Calculated properties

crystal, space group, case, functional, remark, result
Si, -, "(Cᵢ + Pt_Si) complex, charge +1, spin 1/2, about Cs symmetry, nucleus: Si with 1 C at 1.81 Å and 3 Si at 2.34 to 2.39 Å, 1.81 Å from the atom with the most spin", DD-PBE0 on HSE06 geometries, -, local spin population from Voronoi analysis 0.017 electrons
Mo at the Σ3 (111)[1-10] symmetric tilt grain boundary (coherent twin) in fcc Cu, -, "substituting for Cu, 6.02 solute atoms per nm²", LAK + Landauer transport, the same calculation in r2SCAN missed its lab check on pure metals' clean boundaries; the solute hardly binds there; the solute's site lies off the boundary plane; may not be converged, added area-specific resistance vs. the undoped boundary 1.28 fΩ m²; RA 1.30 fΩ m²; average electron reflection coefficient 59.2 %; areal Landauer conductance 0.4548 ×10¹⁵ S/m²
Al₂O₃ (amorphous) on MoS₂ (monolayer), -, "O dangling bond (backed by two Al) with added H (charge 0; 1.7 Å into the amorphous Al2O3 from the interface; nearest its centre are H at 0.5 Å, O at 0.5 Å and Al at 2.2 Å) in a stack", PBEsol on HSE06+D3(BJ) geometries, atoms' shifts narrowly missed their lab check; one small model of the interface; includes a wider rearrangement of the stack, "initial-state contribution to the defect-induced O 1s binding-energy shift of an atom 0.5 Å from the defect's center -0.25 eV; defect-induced Al 2p core-level binding energy shift (initial-state approximation, single atom at 2.2 Å from the defect centre, lower-valued of 2 groups there) -0.50 eV; defect-induced chemical shift of the aluminum 2p binding energy (initial state, one atom, higher-valued of 2 environments at 2.2 Å from the defect centre) 0.20 eV; initial-state contribution to the defect-induced O 1s binding-energy shift of an atom 2.7 Å from the defect's center 0.12 eV; initial-state contribution to the defect-induced O 1s binding-energy shift of an atom 2.8 Å from the defect's center 0.80 eV; initial-state contribution to the defect-induced O 1s binding-energy shift of an atom 3.0 Å from the defect's center 0.03 eV"
amorphous Ga-Zn-O with Ga:Zn = 2:1, -, "O atom (bonded to 3 Ga; 2.59 Å from the defect) at an O vacancy (charge 0; the missing O was bonded to 1 Ga and 2 Zn; nearest metals Zn at 1.3 Å, Ga at 1.8 Å, Zn at 2.8 Å, Ga at 3.0 Å and Zn at 3.1 Å)", DFT (r2SCAN), not checked against measurements; a learned potential made the glass; includes a lasting rearrangement of the glass; with the core hole its sign may differ, "initial-state O 1s binding energy relative to the average for oxygen in the defect-free film -1.09 eV; O 1s binding energy shift without final-state effects, relative to the same atom in the absence of the defect -0.46 eV"
amorphous SiO₂ surface with an OH density of 4.1 nm⁻², -, "reaction O-[C4H12NSi]* + Ti(NMe2)4 → O-Ti(NMe2)3* + [C4H12NSi]NMe2 (Ti(NMe2)4 = tetrakis(dimethylamido)titanium) at a full inhibitor layer of bis(dimethylamino)dimethylsilane (bound by SiMe2(NMe2)2 + H* → SiC4H12N* + C2H7N; 2.1 per nm²), 1.45 nm² cell, gas at 10 Pa", transition-state theory on r²SCAN+rVV10, not checked against measurements; an unconfirmed saddle; one patch of a glass that a learned potential made; the slab has a lower form; with estimated vibrations, "log₁₀ of the Arrhenius prefactor for the surface reaction starting from the adsorbed state, in s⁻¹, at 250 °C 11.2; log10 of the rate constant from the adsorbed state in s⁻¹ at 250 °C -10.6"
gaseous BMe2(NHtBu), -, name: (tert-butylamino)dimethylborane, B2GP-PLYP-D3(BJ)//ωB97X-D3(BJ), not checked against measurements, adiabatic IP 8.58 eV
amorphous In-Ga oxide (In:Ga = 1:1), -, "O atom (bonded to 2 In and 2 Ga; to 1 In and 2 Ga without the defect; 3.11 Å from the defect) at an O vacancy (charge +2; the missing O was bonded to 1 In and 3 Ga; nearest metals In at 2.0 Å, Ga at 2.3 Å, Ga at 2.5 Å, Ga at 2.6 Å and Ga at 2.9 Å)", LAK on r²SCAN geometries, such values missed their lab check; a learned potential made the glass, C_Q (e²qQ/h) of ¹⁷O -1.24 MHz
bare Ru(0001) surface, -, "reaction HfCp(NMe2)3 → Hf(C5H5)(NMe2)2* + NMe2* (HfCp(NMe2)3 = (cyclopentadienyl)tris(dimethylamido)hafnium) at a full inhibitor layer of (dimethylamino)trimethylsilane (bound by SiMe3(NMe2) → SiC5H14N* + ½ H2; 1.9 per nm²), 1.57 nm² cell", optB88-vdW//r²SCAN+rVV10, "not checked against measurements; the inhibitors move aside, over an unknown barrier", energy change of reaction from isolated reactants to adsorbed products 0.70 eV
non-crystalline Si₃N₄ with 4.3 surface NH₂ and 4.3 surface NH per square nanometer, -, "reaction N-H* + HfCl4 → N-HfCl3* + HCl at a full inhibitor layer of 1,2-ethanedithiol (bound by ethanedithiol + NH2* → C2H5S2* + NH3; 3.4 per nm²), 1.16 nm² cell", r²SCAN+rVV10, "not checked against measurements; from a constrained structure, not a true saddle; its edge-sharing tetrahedra may be unusually reactive; one patch of a glass that a learned potential made; the reference layer relaxed to a lower form; the slab has a lower form", "ETS − E(separated reactants) 0.79 eV; ΔE‡ (from the adsorbed state) 2.05 eV; shift of the transition-state energy by the inhibitor, inhibited less uninhibited surface, each at its best site 2.08 eV"
pristine Rh(111), -, "O atom (in CO; bonded to C; one of 2 alike) of reacted dicobalt hexacarbonyl tert-butylacetylene (split into C10H10Co2O4 (on Rh) and 2 × CO (on Rh)), coverage 1.01 per nm²", r²SCAN on r²SCAN+rVV10 geometries, other products may be lower, "ground-state QTAIM charge of O -1.09 e; final-state Bader charge of O, including the core-hole charge -0.72 e; increase in the adsorbate's Bader electron population with the core hole (an overestimate of the charge transfer) 0.95"
Mo, "Im3̄m, cubic", "Oᵢ, most stable site, O next to 6 Mo, O taken from H2O with release of H2", RPBE on rescaled r²SCAN geometries, the same calculation in r2SCAN missed its lab check on heats of solution, dissolution energy neglecting zero-point vibrations 2.67 eV; energy of solution corrected for zero-point vibrations using r2SCAN frequencies 2.43 eV
gas-phase dissociative ionization e⁻ + MoCpCl(CO)3 → MoCpCl(CO)2 + CO⁺ + 2 e⁻, -, -, B2GP-PLYP-D3(BJ)//ωB97X-D3(BJ), not checked against measurements; a ground state's spin is unsure, 0 K thermochemical threshold energy 15.36 eV
amorphous WO₃ with 4.1 × 10¹⁴ OH/cm² (model of W native oxide), -, "reaction HfI4 → HfI3* + I*, 1.46 nm² cell", HSE06-D3(BJ)//r²SCAN+rVV10, not checked against measurements; one patch of a glass that a learned potential made, energy change of reaction from isolated reactants to adsorbed products -1.46 eV
"(0001)-oriented AlN with NH₂ (θ = 0.75) and NH₃ (θ = 0.25) on separate top Al atoms, after Cl-for-NH₂ substitution at an areal density of 3.0 × 10¹⁴ cm⁻²", -, 1.00 nm² cell, r²SCAN+rVV10, from a provisional projection; the polar slab has an unscreened field, "baseline mean ICOHP per surviving Al–N back bond, prior to modification, surface Al that goes on to bond 1 added Cl -5.56 eV; ⟨ICOHP⟩ of intact Al–N backbonds, after modification, surface Al with 1 added Cl -5.67 eV"
decomposition of surface-bound SiCl₃CH₃ to surface-bound CH₃ and SiCl₃ on silicon-terminated C54-TiSi₂(111), -, -, harmonic transition-state theory on RPBE//rev-vdW-DF2, "the reactant is unbound in this method, so this means little", log10 of the forward rate coefficient in s⁻¹ at 200 °C -11.6; log10 of the forward rate coefficient in s⁻¹ at 300 °C -7.3; log10 of the forward rate coefficient in s⁻¹ at 400 °C -4.2
magnesium-doped wurtzite ZnO (16.7% of cation sites), -, "(0001) film at +1% biaxial strain, one quasi-random Zn40Mg8O48 cell", DFT (r2SCAN), not checked against measurements, "longitudinal bulk acoustic wave velocity along the c axis, open circuit 6.43 km/s"
pristine CoSi₂(111) terminated by a complete Si–Co–Si triple layer, -, "surface Si atom (bonded to 3 Co and 3 Si, and to F of the adsorbate; level with the adsorbate-free surface's top heavy atom; one of 3 alike) beside reacted WF6 (split into F5W (on Co and Si) and F (on Si)), coverage 0.91 per nm²", PBEsol ΔSCF on r²SCAN+rVV10 geometries, "its lab check passed, but had no case like this; other products may be lower", Si 2p3/2 core-electron binding energy (CEBE) from EF on a scale anchored to one measured line 100.12 eV; ΔEB(Si 2p3/2) relative to the substrate line 0.55 eV
amorphous HfO₂ surface with an OH density of 6.7 nm⁻², -, "reaction O-H* + Hf(MeCp)2Me2 → O-Hf(MeCp)2Me* + CH4 (Hf(MeCp)2Me2 = dimethylbis(methylcyclopentadienyl)hafnium) at a full inhibitor layer of (dimethylamino)trimethylsilane (bound by SiMe3(NMe2) + H* → SiC3H9* + C2H7N; 2.5 per nm²), less one molecule per cell,, 1.19 nm² cell", rev-vdW-DF2//r²SCAN+rVV10, not checked against measurements; one patch of a glass that a learned potential made, "ETS − E(separated reactants) 0.60 eV; ΔE‡ (from the adsorbed state) 1.49 eV; shift of the transition-state energy by the inhibitor, inhibited less uninhibited surface, each at its best site 0.88 eV"
W(110) with 3.5 Cl/nm² on the terrace, -, "etch step *WCl3 + *Cl → WCl4(g) (the W is an adatom, and takes Cl from the terrace), 1.13 nm² cell", r²SCAN+rVV10, -, Bader charge of the reacting Cl atom at the transition state -0.62 e
Na₂Si₂O₅ (amorphous), -, "reaction Si-O + H2O → Si-OH + H-O of one molecule with one Si-O bond, at one 1.56 Å bond picked as typical, with the attacked Si bonded to 4 O, and the leaving O to 1 Si and 3 Na at angles of 112°, 113° and 144° to the bond", PBE0-D3(BJ) on r²SCAN+rVV10 geometries, "barely checked against measurements; a learned potential made the glass; other bonds change too; probably about 0.2 eV too low, to judge by coupled cluster on molecules; the search is unsure in glasses with a metal; includes the molecule's move from another atom, where it may react more easily; the attacked bond doesn't fully break", activation energy relative to the molecule's lowest-energy state next to the bond 1.56 eV
monoclinic (P21/c) HfO₂ with V on 12.5% of cation sites and N on 6.25% of anion sites, -, "stress-free, one quasi-random Hf28V4O60N4 cell", r²SCAN+rVV10, -, average effective coordination number of N 1.0; mean bond length of nitrogen atoms 1.638 Å
fluorine substituting for oxygen in amorphous InGaZnO₄ generated with a cooling rate of 3 K/ps, -, "at an O site originally bonded to Ga at 1.89 Å, Ga at 1.89 Å, Ga at 1.92 Å", DFT (r2SCAN), a learned potential made the glass; not checked against measurements; one site in one model; in a larger cell the conduction band may take its electrons; includes a lasting rearrangement of the glass, (-1/+1) level's depth below the conduction band minimum -0.84 eV
"otherwise clean Si(001)-2×1, with one P atom in the nearest like top site that isn't bonded to the site", -, "reaction BH2* → BH* + H* (decomposition of an adsorbed fragment; the group's H moves to a surface Si atom that is three or more bonds from its site, and its B atom bonds to a surface Si atom that is two bonds from its site) at the two atoms of one dimer (Si-BH2 and Si-H), 2.36 nm² cell", transition-state theory on rev-vdW-DF2//r²SCAN+rVV10, r2SCAN+rVV10 missed its lab check on barriers; a bare dimer is flat rather than buckled in some state; its electronic state is in doubt; the surface rearranged as it relaxed, "log₁₀ of the first-order rate constant for barrier crossing at 400 °C, in s⁻¹ 0.6; log₁₀ of the first-order rate constant for barrier crossing at 600 °C, in s⁻¹ 3.5; log₁₀ of the first-order rate constant for barrier crossing at 800 °C, in s⁻¹ 5.4; log₁₀ of the first-order rate constant for barrier crossing at 1000 °C, in s⁻¹ 6.7"
reaction Ta(N(CH3)2)5(g) + 3 Al(C2H5)3(g) → Al3Ta(s) + 5 CH3NCH2(g) + 9/2 C2H4(g) + 9/2 C2H6(g) + 5/2 H2(g), -, -, ωB97M-V with measured sublimation enthalpies and rev-vdW-DF2's formation energy of the solid, this method missed its lab check, heat of reaction at 298 K (ΔH) 5.78 eV